RPBE on rescaled PBEsol geometries predicts that the step along [-12-10] (that of faces tilted towards (0001)) on the (10-11) surface of Co (space group P63/mmc) (unreconstructed, terrace ending in a close pair of planes, one layer high, from the vicinal (10-12) surface with terraces 5.5 Å wide, second lowest-energy edge termination in PBEsol, whose least coordinated atom is Co with 7 neighbours) (remark: the same calculation in r2SCAN+rVV10 missed its lab check; depends on the convention for the terraces' area, here their perpendicular projection) has a step formation energy E_step per unit cell along the step of 217 meV and a formation energy per unit length of step edge of 86.4 meV/Å.